First-principles data

GW (G0W0 from PBE) gives Al4TeSe2S (space group No. 156) (applied [1-100]–[0001] shear of +2.25%) a calculated band gap of 1.43 eV.

HSE06@PBE predicts that thallium(I) chloride (space group No. 63) ((100) in-plane biaxial strain of +1%) has a calculated band gap of 2.93 eV. In the lab, unstrained TlCl (cubic, Pm-3m) shows a band gap of 3.2 eV.

GW (G0W0 from PBE) predicts that scandium tantalate (space group No. 65) (-3% biaxial strain parallel to (100), zero out-of-plane strain) has a calculated band gap of 4.17 eV.

HSE06 hybrid DFT predicts that β-sodium disulfide has a calculated band gap of 2.37 eV.